r2SCAN meta-GGA predicts that Au₂KAsO₄ (space group I4̄2m) has an atomic volume of 15.4 Å^3/atom. r2SCAN meta-GGA predicts that a neutral lanthanum-on-scandium antisite (next to 12 Al and 4 Sc) in Al₈Sc₃La (space group Cm) (36 atoms per supercell) has a mean radial displacement of the defect's first coordination shell (positive outward) of 0.069 Å and a maximum atomic displacement in the host lattice of 0.103 Å. SCAN gives a neutral Mg interstitial in SrMgAl3 (space group I-4m2) (45-atom cell) a DOS within ~0.4 eV of E_F of 0.285 states/eV per atom. DD-r2SCANH predicts that sodium incorporated on the scandium sublattice in WSc₆O₁₂ (space group R3̄) (dopant: Na, 16.7%) (remark: doubtful) has a theoretical width of the largest electronic gap close to E_F of 2.485 eV.